First-principles data

The Ag_Mg + Mg_Ag antisite pair in GaMg₂AgS₄ [#121] (charge: 0) was studied in r²SCAN, where its close anti-site pair energy equals 0.52 eV.